First-principles data

Calculations on ordered In₀.₂₅Al₀.₇₅Sb [No. 215] with G0W0@r²SCAN (with r²SCAN's spin-orbit coupling added) yield a calculated smallest direct gap from G0W0 with spin-orbit coupling of 1.48 eV and a calculated ΔEg (direct minus fundamental, SOC-corrected G0W0) of 0.02 eV.
With G0W0@r²SCAN (with r²SCAN's spin-orbit coupling added), we obtain for Mg₃Te₂S [No. 156] a calculated smallest direct gap from G0W0 with spin-orbit coupling of 3.20 eV and a calculated ΔEg (direct minus fundamental, SOC-corrected G0W0) of 0.00 eV.
Calculations on Sn₂HgCaAs₄ [No. 82] with G0W0@r²SCAN (with r²SCAN's spin-orbit coupling added) yield a calculated smallest direct gap from G0W0 with spin-orbit coupling of 0.31 eV and a calculated ΔEg (direct minus fundamental, SOC-corrected G0W0) of 0.00 eV.
With G0W0@r²SCAN (with r²SCAN's spin-orbit coupling added), we obtain for sodium yttrium oxide [No. 15] a calculated smallest direct gap from G0W0 with spin-orbit coupling of 6.82 eV and a calculated ΔEg (direct minus fundamental, SOC-corrected G0W0) of 0.00 eV.